DFT results

Crystal & Space group & System & Method & Result & experiment \\
\hline
tetragonal Li$_2$MnCoAs$_2$ & #115 & (001) biaxial strain, ε = -2.4% & DFT (PBE) & lattice constant a 3.725 Å; lattice constant c 6.369 Å; density 5.217 g/cm³; mean distance to the nearest neighbour 2.504 Å; longest distance from Co to its first shell of neighbours 2.842 Å & - \\
4H-ZnSe & P63mc & +3.6% biaxial strain in the (0001) plane & DFT (PBEsol) & theoretical smallest direct gap 0.931 eV & ZnSe (F-43m): band gap = 2.7 eV (p-type) \\